compound & system & functional & remark & minimum segregation energy over all sites, relative to the most stable bulk Rh site (negative if bound) [eV] \\
\hline
N-doped Σ9 (221)[1$\bar{1}$0] symmetric tilt grain boundary in fcc Rh & areal solute density 1.15 atoms/nm² & r2SCAN & this method missed its lab check & -1.09 \\